Task: estimate the HSE06 result for cubic Ti2Ga3Y3O12 (Ia-3d).
Answer: calculated energy gap 2.15 eV

Task: estimate the r²SCAN+rVV10 result for Bi2CrV2WO14 (P-1).
Answer: calculated energy gap 1.33 eV